Calculated properties

Calculations on Al1 Ti1 (P4/mmm, No. 123) (L1₀, in-plane biaxial tension on (100) with εxx = εyy and σzz = 0, z normal to the plane) with r2SCAN meta-GGA (remark: run without spin, though a magnetic state lies lower at the highest stress) yield a min. Al-Al distance at max. stress (neighbors defined at zero strain) of 2.8 angstrom and a length of the longest original Al–Al bond at the stress maximum of 2.80 angstrom.